Simulation summary

KHfAsCl2 [P-6m2, No. 187] by LDA (VWN) (remark: doubtful) → mean electron effective mass 1.51 electron masses
LiNbO3 [C2/m], +1.6% uniaxial strain along [010], other dimensions held by DFT (PBEsol) (remark: doubtful) → mean electron effective mass 3.59 electron masses